DFT results

- willemite-II Si3N4, neutral nitrogen vacancy (VN), periodic cell with 28 atoms: r2SCAN net spin moment of the cell 1 μB, largest spin moment on one atom 0.103 μB
- tetragonal MgFr2H4 in I4/mmm, neutral hydrogen self-interstitial (H_i), periodic cell with 35 atoms: LDA net spin moment of the cell 1 μB
- orthorhombic Bi2TeO5 in Aem2, aluminum incorporated on the tellurium sublattice (AlTe), 1 of 4 replaced: r2SCAN+D3(BJ) net spin moment of the cell 1 μB, largest spin moment on one atom 0.227 μB
- zircon-type LuVO4 in I41/amd, P substituting for O, 1 in 24: r2SCAN net spin moment of the cell 1 μB, largest spin moment on one atom 0.362 μB